Calculated properties

PdCuGa intermetallic [C2/m, no. 12] by r²SCAN => real permittivity ε′ at 633 nm -6.0, imaginary permittivity ε″ at 633 nm 12
Au4AlGe (gold aluminum germanide) [C2/c, no. 15] by r²SCAN => real permittivity ε′ at 633 nm -18, imaginary permittivity ε″ at 633 nm 21
Ca2PdGe2 (calcium palladium germanide) [C2/m, no. 12] by r²SCAN => real permittivity ε′ at 633 nm 7.1, imaginary permittivity ε″ at 633 nm 11
NbPtGe (niobium platinum germanide) [Pnma, no. 62] by r²SCAN => real permittivity ε′ at 633 nm 8.8, imaginary permittivity ε″ at 633 nm 22
Sc4Sb2TeSe [P2/m, no. 10] by r²SCAN => real permittivity ε′ at 633 nm 5.8, imaginary permittivity ε″ at 633 nm 8.8
TaV2Mo3 [P4/mmm] by r²SCAN => real permittivity ε′ at 633 nm 0.40, imaginary permittivity ε″ at 633 nm 25
LaIrAuSn2 intermetallic [P4/nmm, no. 129] by r²SCAN => real permittivity ε′ at 633 nm -1.5, imaginary permittivity ε″ at 633 nm 13
Sc4Pt3Sn intermetallic [R-3m, no. 166] by r²SCAN => real permittivity ε′ at 633 nm -2.5, imaginary permittivity ε″ at 633 nm 10
TaH2 (tantalum hydride) [Fm-3m, no. 225] by r²SCAN => real permittivity ε′ at 633 nm -2.1, imaginary permittivity ε″ at 633 nm 16
PtAuBi intermetallic [F-43m, no. 216] by r²SCAN => real permittivity ε′ at 633 nm -0.35, imaginary permittivity ε″ at 633 nm 16
VCrB4 (vanadium chromium boride) [Immm, no. 71] by r²SCAN => real permittivity ε′ at 633 nm 0.76, imaginary permittivity ε″ at 633 nm 20
Ca2Ir3ZnGe4 (calcium iridium zinc germanide) [P-4m2, no. 115] by r²SCAN => real permittivity ε′ at 633 nm -10, imaginary permittivity ε″ at 633 nm 9.5
Hf2RuPt intermetallic [Cmcm, no. 63] by r²SCAN => real permittivity ε′ at 633 nm 5.5, imaginary permittivity ε″ at 633 nm 25
ZnGa4Sn intermetallic [P6/mmm, no. 191] by r²SCAN => real permittivity ε′ at 633 nm -50, imaginary permittivity ε″ at 633 nm 19
La2Pt8Sb (lanthanum platinum antimonide) [Amm2, no. 38] by r²SCAN => real permittivity ε′ at 633 nm -4.9, imaginary permittivity ε″ at 633 nm 20
Sc6RhSb2 (scandium rhodium antimonide) [P-62m, no. 189] by r²SCAN => real permittivity ε′ at 633 nm 1.6, imaginary permittivity ε″ at 633 nm 11
V4C3 [Cmmm] by r²SCAN => real permittivity ε′ at 633 nm 3.4, imaginary permittivity ε″ at 633 nm 25
C14 HfFe2 [P63/mmc] by r²SCAN => real permittivity ε′ at 633 nm 3.4, imaginary permittivity ε″ at 633 nm 31
CuIn2Se3S [P1, no. 1] by r²SCAN+rVV10 => real permittivity ε′ at 633 nm 5.0, imaginary permittivity ε″ at 633 nm 0.99
LaPaPt2Ge2 (lanthanum protactinium platinum germanide) [P-3m1, no. 164] by r²SCAN => real permittivity ε′ at 633 nm 5.2, imaginary permittivity ε″ at 633 nm 14
Y6ZnSi2 (yttrium zinc silicide) [Immm, no. 71] by r²SCAN => real permittivity ε′ at 633 nm 2.2, imaginary permittivity ε″ at 633 nm 17
CsCl-type InTe by r²SCAN+rVV10 => real permittivity ε′ at 633 nm -0.74, imaginary permittivity ε″ at 633 nm 12
CsCl-type ZrPt by r²SCAN => real permittivity ε′ at 633 nm -12, imaginary permittivity ε″ at 633 nm 9.5
SrCu4Bi [F-43m] by r²SCAN => real permittivity ε′ at 633 nm -1.9, imaginary permittivity ε″ at 633 nm 17
ScMgRu4Ga2 intermetallic [P4/mmm, no. 123] by r²SCAN => real permittivity ε′ at 633 nm -2.4, imaginary permittivity ε″ at 633 nm 7.3
Sr2Cu3Ge5 [Ibam] by r²SCAN => real permittivity ε′ at 633 nm -0.53, imaginary permittivity ε″ at 633 nm 16
Au4Sb [I4/m] by r²SCAN => real permittivity ε′ at 633 nm -17, imaginary permittivity ε″ at 633 nm 24
LaNiAuGa2 intermetallic [P4/nmm, no. 129] by r²SCAN => real permittivity ε′ at 633 nm -7.2, imaginary permittivity ε″ at 633 nm 17
RhCu2Sn4 intermetallic [R-3m, no. 166] by r²SCAN => real permittivity ε′ at 633 nm -6.7, imaginary permittivity ε″ at 633 nm 24
CrReO4 (chromium rhenium oxide) [C2/m, no. 12] by r²SCAN+U => real permittivity ε′ at 633 nm 9.1, imaginary permittivity ε″ at 633 nm 7.9
Sr3MgIn intermetallic [Cmcm, no. 63] by r²SCAN => real permittivity ε′ at 633 nm -5.8, imaginary permittivity ε″ at 633 nm 7.4
V4CuGaC2 (vanadium copper gallium carbide) [P-6m2, no. 187] by r²SCAN => real permittivity ε′ at 633 nm 1.7, imaginary permittivity ε″ at 633 nm 18